First-principles data

We ran rev-vdW-DF2 on the dissociation of adsorbed HCHO into adsorbed CH$_{2}$ and O on Cu(111) (remark: not checked against measurements) and found that its energy of reaction with all species adsorbed separately is 0.45 eV.
When the reaction O-H* + Hf(MeCp)2Me(OMe) → O-Hf(MeCp)2Me* + MeOH (Hf(MeCp)2Me(OMe) = methoxo(methyl)bis(methylcyclopentadienyl)hafnium) at a full inhibitor layer of butanethiol (bound by BuSH + OH* → C4H9S* + H2O; 3.3 per nm²) on amorphous HfO$_{2}$ surface with an OH density of 6.7 nm⁻² (1.19 nm² cell) is calculated with r2SCAN+rVV10 (remark: not checked against measurements; a surface atom is drawn up, over an unknown barrier; one patch of a glass that a learned potential made; other bonds change too; the separated products may be too high), the ΔE$_{rxn}$ (separated reactants → separated products) is 0.62 eV.
We ran r2SCAN+rVV10//rev-vdW-DF2 on the reaction AlH(N(CH3)2)2* → AlH(N(CH3)2)* + N(CH3)2* on Al-terminated θ-CuAl2(001) (remark: this method puts whole depositions too far uphill) and found that its energy of reaction with all species adsorbed separately is 0.24 eV.
We ran RPBE//r2SCAN+rVV10 on the reaction C4H9S* + NH3 → BuSH + NH2* at a full inhibitor layer of butanethiol (bound by BuSH → C4H9S* + ½ H2; 5.7 per nm²) on clean Ru(0001) surface (1.57 nm² cell) (remark: r2SCAN+rVV10 missed its lab check on layers' densities and losses) and found that its final-state energy with products adsorbed, relative to reactants at infinite separation is 2.03 eV, its ΔE$_{rxn}$ (separated reactants → separated products) is 0.19 eV and its energy cost of desorbing the volatile by-product is -1.84 eV.
We ran RPBE//r2SCAN+rVV10 on the etch step PF3(g) → F (on 2 Mg) + PF2 (on 2 Mg and 1 O) (PF3 breaking its P-F bond) on unpassivated MgO(100) surface (1.41 nm² cell) (remark: not checked against measurements; the product is barely a minimum) and found that its energy of reaction (infinitely separated reactants to product) is 0.39 eV.
We ran HSE06-D3(BJ)//r2SCAN+rVV10 on the reaction Mo(CO)6 → Mo(CO)5* + CO at a full inhibitor layer of butanoic acid (bound by nPrCOOH + NH2* → C4H7O2* + NH3; 4.3 per nm²), less one molecule per cell, on amorphous Si$_{3}$N$_{4}$ with 4.3 NH$_{2}$ and 4.3 NH per 100 Å² of surface (1.16 nm² cell) (remark: not checked against measurements; its edge-sharing tetrahedra may be unusually reactive; one patch of a glass that a learned potential made; the slab has a lower form) and found that its final-state energy with products adsorbed, relative to reactants at infinite separation is 0.97 eV.
When the step MoBr* + H* ⟶ HBr* + Mo* on the Mo(321) slab is calculated with r2SCAN+rVV10//rev-vdW-DF2 (remark: this method puts whole depositions too far uphill), the energy of reaction with all species adsorbed separately is 3.01 eV.
When the reaction Si-OH + HCl → Si-Cl + H2O of one molecule with one Si-OH bond in amorphous SiO$_{2}$ (OH/Si = 1/6, modeled as Si$_{36}$O$_{75}$H$_{6}$) (at one 1.61 Å bond picked for a low transition state, with the attacked Si bonded to 4 O, and the leaving O to 1 H and 1 Si at an angle of 125° to the bond) is calculated with r2SCAN+rVV10 (remark: this method missed its lab check on reaction energies; the glass is a bond-switching model), the final-state energy relative to the free reactant molecule and pristine glass (by-product in the gas phase, negative if exoergic) is 0.38 eV.
We ran RPBE//rev-vdW-DF2 on the reaction AlBr2Cl* → AlBr2* + Cl* on Al-terminated Al3Ti(110) (remark: this method puts whole depositions too far uphill) and found that its energy of reaction with all species adsorbed separately is 0.07 eV.
When the reaction O-H* + HfCp2Cl2 → O-Hf(C5H5)2Cl* + HCl (HfCp2Cl2 = dichlorobis(cyclopentadienyl)hafnium) on amorphous SiO2 with 4.1 OH per nm² (1.45 nm² cell) is calculated with optB88-vdW//r2SCAN+rVV10 (remark: not checked against measurements; one patch of a glass that a learned potential made; the slab has a lower form), the final-state energy with products adsorbed, relative to reactants at infinite separation is -0.67 eV, the ΔE$_{rxn}$ (separated reactants → separated products) is -0.34 eV and the energy cost of desorbing the volatile by-product is 0.33 eV.
We ran r2SCAN on r2SCAN+rVV10 geometries on the reaction B-N + NH3 → B-NH2 + H-N of one molecule with one B-N bond in amorphous sp² network of BN (mean over 3 typical bonds) (remark: the same calculation in r2SCAN+rVV10 missed its lab check on reaction energies; the glass is a bond-switching model; at some sites the attacked bond doesn't fully break) and found that its energy of the product minus that of the free molecule plus the empty glass is 0.31 eV.
We ran r2SCAN+rVV10//rev-vdW-DF2 on the SiH$_{2}$OH* → SiH$_{2}$* + OH* step on ruthenium/silicon-terminated CsCl-type RuSi(110) (remark: not checked against measurements) and found that its energy of reaction with all species adsorbed separately is 1.09 eV.
We ran PBE0-D3(BJ) on r2SCAN+rVV10 geometries on the reaction Si-C + H2 → Si-H + H-C of one molecule with one Si-C bond in a-SiC:H with 42 at.% H (modeled as Si$_{40}$C$_{44}$H$_{60}$) (at one 1.88 Å bond picked as typical, with the attacked Si bonded to 1 H and 3 C, and the leaving C to 2 H and 2 Si at angles of 108°, 111° and 112° to the bond) (remark: the same calculation in r2SCAN+rVV10 missed its lab check on reaction energies; the glass is a bond-switching model) and found that its energy of the product minus that of the free molecule plus the empty glass is 0.22 eV.
When the reaction Si$_{3}$H$_{8}$* + F* → SiH$_{3}$SiH$_{2}$SiH$_{2}$* + HF* on Si-terminated tetragonal MoSi$_{2}$(112) is calculated with RPBE//rev-vdW-DF2 (remark: not checked against measurements), the energy of reaction with all species adsorbed separately is 0.78 eV.
We ran rev-vdW-DF2 on Ir(C$_{2}$H$_{5}$)(CO)$_{3}$(a) → Ir(CO)$_{3}$(a) + C$_{2}$H$_{5}$(a) on the iridium (111) surface (remark: this method puts whole depositions too far uphill; a ligand is bound by another atom than usual) and found that its energy of reaction with all species adsorbed separately is 0.00 eV.
We ran RPBE//rev-vdW-DF2 on the formation of Mo(NH$_{2}$)Br$_{2}$* and HBr* from Mo(HBr)(NH$_{2}$)Br$_{2}$* on the Mo/N-terminated (001) facet of β-phase Mo$_{2}$N (remark: this method puts whole depositions too far uphill) and found that its energy of reaction with all species adsorbed separately is 0.08 eV.